Simulation summary

A free-standing 0.66 nm thick (112) film of NbP [I41md] (6 atomic layers, unlike faces with the top one Nb-terminated, with 3.4 H atoms/nm² adsorbed in an ordered layer on the top face, 300 K, current along [11-1]) was studied in DFT (r2SCAN) (remark: not checked against measurements; very sensitive to the Fermi level; for the clean film: magnetic here, unlike the bulk, perhaps spuriously; for the clean film: functionals differ widely on its moments), where its ballistic conductance ratio G/G_clean (same crystallographic direction) equals 1.37.

A freestanding 1.19 nm (0001) film of cobalt [P6_3/mmc] (6 atomic layers thick, top surface covered by an ordered nitrogen overlayer at 9.6 atoms nm⁻², T = 300 K, current ∥ [1-100]) was studied in RPBE on rescaled PBEsol geometries (remark: not checked against measurements; for the clean film: a lower magnetic state may have been missed), where its ballistic conductance ratio G/G_clean (same crystallographic direction) equals 0.866.

Within PBEsol + non-self-consistent spin-orbit coupling on rescaled r2SCAN geometries, a freestanding 1.3 nm (0001) film of tantalum nitride [P-6m2] (9 atomic layers, Ta-terminated on both sides, ordered F adlayer of 6.7 atoms/nm² on the top surface, T = 300 K, transport along [1-100]) (remark: not checked against measurements; a slightly lower magnetic state may exist; for the clean film: functionals differ widely on its moments) is found to have a ballistic conductance ratio G/G_clean (same crystallographic direction) of 0.577.